K$_4$Ba$_4$As$_3$P (space group P-43m, No. 215) / MACE-MPA-0 (machine-learned potential) / isotropic shear modulus μ (Hill approximation) 12.15 GPa / Hill-averaged Young's modulus 31.06 GPa / frequency of the highest optical mode at Γ in the computed cell 164.3 cm-1 / mixing enthalpy with respect to F-43m KBaP and F-43m KBaAs 0.902 meV per atom / Poisson's ratio (Voigt–Reuss–Hill average) 0.279 / isotropic aggregate V$_P$ 3.401 km s⁻¹
BaLuO$_6$Cl (space group P312, No. 149) / PBEsol / isotropic shear modulus μ (Hill approximation) 33.70 GPa / Hill-averaged Young's modulus 89.75 GPa / single-crystal elastic constant C11 183.6 GPa / single-crystal elastic constant C12 112.1 GPa / single-crystal elastic constant C13 46.07 GPa
Ba$_4$SiGeS$_4$Se$_4$ (space group Pm, No. 6) / PET-OMat-S (machine-learned potential) / isotropic shear modulus μ (Hill approximation) 14.23 GPa / Hill-averaged Young's modulus 36.25 GPa / frequency of the highest optical mode at Γ in the computed cell 499.5 cm-1 / Poisson's ratio (Voigt–Reuss–Hill average) 0.274 / isotropic aggregate V$_P$ 3.262 km s⁻¹ / transverse sound velocity v$_t$ of the polycrystalline aggregate 1.821 km s⁻¹
BaMgAu$_2$Al$_2$ (space group P-3m1, No. 164) / MACE-MPA-0 (machine-learned potential) / isotropic shear modulus μ (Hill approximation) 26.75 GPa / Hill-averaged Young's modulus 69.18 GPa / single-crystal elastic constant C11 110.9 GPa / single-crystal elastic constant C12 51.08 GPa / single-crystal elastic constant C13 31.04 GPa / single-crystal elastic constant C33 72.65 GPa
Sn$_2$TeS$_6$ (space group P-31m, No. 162) / PET-OMat-S+D3(BJ) (machine-learned potential) / isotropic shear modulus μ (Hill approximation) 18.13 GPa / Hill-averaged Young's modulus 45.43 GPa / single-crystal elastic constant C11 107.3 GPa / single-crystal elastic constant C12 32.16 GPa / single-crystal elastic constant C13 13.11 GPa / single-crystal elastic constant C33 23.43 GPa
SrCa3O4 (space group P-43m) / MACE-MPA-0 (machine-learned potential) / isotropic shear modulus μ (Hill approximation) 23.60 GPa / Hill-averaged Young's modulus 63.47 GPa / frequency of the highest optical mode at Γ in the computed cell 416.2 cm-1 / mixing enthalpy with respect to F-43m CaO and F-43m SrO 10.26 meV per atom / Poisson's ratio (Voigt–Reuss–Hill average) 0.345 / isotropic aggregate V$_P$ 5.865 km s⁻¹
CsPbTlCl6 (space group P312) / MACE-MPA-0 (machine-learned potential) / isotropic shear modulus μ (Hill approximation) 4.43 GPa / Hill-averaged Young's modulus 11.57 GPa / single-crystal elastic constant C11 17.91 GPa / single-crystal elastic constant C12 9.54 GPa / single-crystal elastic constant C13 6.06 GPa / single-crystal elastic constant C33 13.07 GPa
FeTaF$_6$ (space group Fm-3m, No. 225) / PET-OMat-S (machine-learned potential) / isotropic shear modulus μ (Hill approximation) 22.69 GPa / Hill-averaged Young's modulus 61.91 GPa / single-crystal elastic constant C11 176.1 GPa / single-crystal elastic constant C12 25.95 GPa / single-crystal elastic constant C44 7.07 GPa / Poisson's ratio (Voigt–Reuss–Hill average) 0.364